At the DFT-PBEsol level, a 2D sheet of SnMoS$_2$Te$_2$ (in the MoReS$_2$Te$_2$ lattice) (remark: doubtful) shows a WF of 4.5 eV.

According to DFT-PBEsol, a 2D sheet of GaAuSeTe (remark: doubtful) has a WF of 4.7 eV.

According to PBE+D3, a sheet of InAsS4 (+2% biaxial strain in its plane) has a WF of 6.3 eV.

According to DFT-PBE, a 2D sheet of NbSeTe has a WF of 5.2 eV.

At the DFT-PBE level, a 2D sheet of SnTiSe$_4$ (biaxial in-plane strain ε = +1%) shows a WF of 6.0 eV.

According to DFT-PBE, a sheet of Mo2TaS5Se (remark: doubtful) has a WF of 5.6 eV.

According to DFT-HSE06, a 2D sheet of Zr$_2$Se$_3$Te (in the W$_2$Se$_3$Te lattice) (remark: doubtful: this k-mesh is coarse for a metal) has a WF of 5.0 eV.

According to r²SCAN+rVV10, a sheet of NbMoSe2Te2 (+1.5% biaxial strain in its plane) (remark: doubtful) has a WF of 5.1 eV.

At the DFT-PBEsol level, a 2D sheet of S₂Se₂VW (in the unit cell of NbWS₂Se₂) shows a WF of 5.7 eV.

According to DFT (LDA), a 2D sheet of NbWS$_3$Se (uniaxially strained in-plane by +0.75%, normal to a shortest lattice vector) (remark: doubtful) has a WF of 6.1 eV.

According to DFT-r2SCAN, a 2D sheet of NbNBr (remark: doubtful) has a WF of 4.7 eV.

At the DFT-PBEsol level, a 2D sheet of V$_2$O$_2$ClBr (biaxial in-plane strain ε = +2.4%) (remark: doubtful) shows a WF of 5.2 eV.